Simulation summary

crystal  symmetry  theory  result
Ru$_{2}$ThGeSi  I4mm  r2SCAN  maximum ρλ over the transport axes 21.5 ×10⁻¹⁶ Ω m²
Zn$_{5}$Ag$_{2}$Ba$_{5}$  C2/m  r2SCAN  maximum ρλ over the transport axes 31.7 ×10⁻¹⁶ Ω m²
InCu$_{2}$RuY$_{4}$  R-3m  r2SCAN  maximum ρλ over the transport axes 26.7 ×10⁻¹⁶ Ω m²
SnGaPt$_{2}$Sr  P2$_{1}$/m  r2SCAN  maximum ρλ over the transport axes 23.4 ×10⁻¹⁶ Ω m²
Al$_{2}$GaCuLa  Imm2  r2SCAN  maximum ρλ over the transport axes 22.9 ×10⁻¹⁶ Ω m²
Ti8MnCu3  P4/mmm  r2SCAN  maximum ρλ over the transport axes 43.2 ×10⁻¹⁶ Ω m²; current spin polarization 4 %
Y2MnRh4P3  P-4m2  r2SCAN  maximum ρλ over the transport axes 37.8 ×10⁻¹⁶ Ω m²
Pt$_{4}$PdSr$_{2}$Si$_{3}$  P-4m2  r2SCAN  maximum ρλ over the transport axes 26.2 ×10⁻¹⁶ Ω m²
Rh$_{3}$Zr$_{2}$Ca  P4/mmm  r2SCAN  maximum ρλ over the transport axes 18.4 ×10⁻¹⁶ Ω m²
Al$_{3}$AgTa$_{2}$  P6$_{3}$/mmc  r2SCAN  maximum ρλ over the transport axes 55.6 ×10⁻¹⁶ Ω m²
Ti4CON2  P2/m  r2SCAN  maximum ρλ over the transport axes 15.5 ×10⁻¹⁶ Ω m²
SnMgSb  P2$_{1}$/m  r2SCAN+rVV10  maximum ρλ over the transport axes 97.8 ×10⁻¹⁶ Ω m²
Er5NiPb3  P63/mcm  r2SCAN  maximum ρλ over the transport axes 35.2 ×10⁻¹⁶ Ω m²
ZnPt$_{5}$As  P4/mmm  r2SCAN  maximum ρλ over the transport axes 15.8 ×10⁻¹⁶ Ω m²
TiIrGa2  Cmcm  r2SCAN  maximum ρλ over the transport axes 28.7 ×10⁻¹⁶ Ω m²
Ag$_{2}$Ca$_{4}$N  I4$_{1}$/amd  r2SCAN  maximum ρλ over the transport axes 39.3 ×10⁻¹⁶ Ω m²